Calculated properties

compound  space group  case  method  remark  result
(0 1 0)-oriented orthorhombic Sr2GeO4 surface  Fddd  t_film = 13.0 Å  r²SCAN+D3(BJ)-ATM  -  ionisation energy 5.4 eV
(1 0 0)-oriented tetragonal AgRaPoF surface  P4/nmm  t_film = 9.4 Å  HSE06 hybrid DFT  -  calculated smallest direct gap 1.292 eV
InSe3  P1  sheet, 1 layer  HSE06+BSE  -  ground-state direct-exciton binding energy 0.777 eV; first bright exciton energy EX 1.173 eV
LaMnOTe2  C2/m  I substituting for Te (3-fold site), 1 in 12  DFT (PBEsol)  not the ground state  density of states N(E) averaged over approximately EF ± 0.4 eV 0.383 states/eV per atom; M_tot per cell 24.96 Bohr magnetons; maximum site-projected spin moment 3.822 Bohr magnetons